Calculated properties

We ran WC on hexagonal Ti2AgAl3 in P6_3/mmc and found that its density of states within about 0.4 eV of the Fermi level is 0.814 states/eV per atom, its spin polarisation near the Fermi level is -10.05 % and its largest spin moment on one atom is 0.363 μB.
When monoclinic C4H10 in P2_1/c (at 1 GPa) is calculated with SCC-DFTB+LJ (tight binding), the calculated smallest direct gap is 12.82 eV.
When rhombohedral ordered Cd0.6Hg0.4S0.2Te0.8 in R3m is calculated with r²SCAN (remark: without LO-TO splitting), the top optical phonon is 245 cm-1.
When PbCO3 in Pmmn is calculated with r²SCAN+rVV10, the calculated smallest direct gap is 3.828 eV. Measurements on PbCO3 (Pnma) find a band gap of 4.4 eV.
We ran GGA-PBEsol on α-quartz GeO2 in P3121 and found that its bulk modulus is 38 GPa. When it is measured, the bulk modulus is 39.1 GPa (quartz structure, isothermal, neutron diffraction compression).
When Ta5Cr4Mo in P4/mmm is calculated with r²SCAN, the energy of formation is 0.1 eV/atom.
When cubic NbMn2Ga in Fm-3m (spins alternating (001) planes) is calculated with HSE06, the density of states within about 0.4 eV of the Fermi level is 0.443 states/eV per atom, the spin polarisation near the Fermi level is -13.32 % and the largest spin moment on one atom is 4.172 μB.
When SnTiF6 in Fm-3m is calculated with HSE06, the calculated smallest direct gap is 3.795 eV and the median energy of the optical transitions is 7.490 eV.
We ran SevenNet-0 (machine-learned potential) on TiCrIr6 in P-6m2 and found that its volume is 14 Å³/atom.
When Y2Pt2In in Immm (on the lattice of Y2Ni2In) is calculated with GGA-PBEsol, the density of states within about 0.2 eV of the Fermi level is 0.648 states/eV per atom.
When trigonal ordered SnW0.5Mo0.5Se4 in P3m1 is calculated with HSE06, the density of states within about 0.4 eV of the Fermi level is 0.155 states/eV per atom.
When hexagonal SrRuO3 (monostrontium ruthenate) in P6_3mc (at 15 GPa) is calculated with HSE06, the calculated band gap is 0.0 eV. Measurements on SrRuO3 (Pnma) at ambient pressure find a band gap of 0 eV (a metal, no gap).
When hexagonal Cr4SiN3 in P6_3/mmc is calculated with PBEsol+DMFT (remark: not the ground state), the largest lasting moment of a d shell in the paramagnet is 2.753 μB and the largest instantaneous moment of a d shell is 3.020 μB.
We ran PBE0 on tetragonal CdZnSnSe4 in I-4 and found that its calculated band gap is 2.5 eV.
We ran r²SCAN on hexagonal CaPdAs in P-6m2 and found that its volume is 21 Å³/atom.
When monoclinic GeH3BCl5NSi in P2_1/m is calculated with r²SCAN+D3(BJ) (remark: doubtful), the mean electron mass is 2.44 m_e.
When orthorhombic Y2Sc2BiSe3 in Cmmm is calculated with HSE06 (remark: without LO-TO splitting), the top optical phonon is 232 cm-1.
When monoclinic NaHg2GaSe3S in Cm (on the lattice of AgHg2GaSe3S) is calculated with LDA, the calculated smallest direct gap is 0.574 eV.
We ran HSE06 on rhombohedral RbCuF6 in R-3m (on the lattice of RbAgF6) and found that its mean distance to the nearest neighbour is 1.935 Å and its mean distance from the Cu site to its 6 nearest neighbours is 1.765 Å.
We ran r²SCAN on BaTaSbO6 in P312 and found that its lattice constant a is 5.370 Å, its lattice constant c is 5.701 Å, its density is 6.253 g/cm³ and its mean distance to the nearest neighbour is 2.075 Å.
We ran MACE-MPA-0 (machine-learned potential) on tetragonal Ti2RuNiP2 in I-42d and found that its shear modulus (Hill average) is 36.73 GPa, its Young's modulus (Hill average) is 103.0 GPa, its elastic constant C11 is 222.3 GPa, its elastic constant C12 is 163.8 GPa, its elastic constant C13 is 148.2 GPa and its elastic constant C33 is 221.2 GPa.
We ran SevenNet-l3i5 (machine-learned potential) on tetragonal ordered ZnS0.25Se0.25Te0.5 in P-4m2 and found that its lowest optical phonon at the zone centre (negative if imaginary) is 46.85 cm⁻¹.
When Zr3In2S6 in C2/m (-0.75% biaxial strain in the (010) plane) is calculated with r²SCAN, the density of states within about 0.4 eV of the Fermi level is 0.381 states/eV per atom, the energy relative to the unstrained cell is 0.882 meV/atom and the mean in-plane stress, positive in tension is -0.721 GPa.
When tetragonal FeCu in P4/mmm is calculated with MACE-MPA-0 (machine-learned potential), the shear modulus (Hill average) is 53.85 GPa, the Young's modulus (Hill average) is 144.2 GPa, the elastic constant C11 is 265.9 GPa, the elastic constant C12 is 59.82 GPa, the elastic constant C13 is 119.8 GPa and the elastic constant C33 is 208.4 GPa.